First-principles data

r²SCAN with HSE06 band edges gives the TaIr–SiGe(110) interface (remark: this method failed its lab check) an n-type barrier height of 0.62 eV and a p-type barrier height of 0.41 eV.